MnNi6Cu5 in P2/m; r2SCAN meta-GGA; nearest neighbours (Ni–Cu) 2.47 Å; nearest neighbours (Cu–Cu) 2.48 Å; nearest neighbours (Mn–Ni) 2.50 Å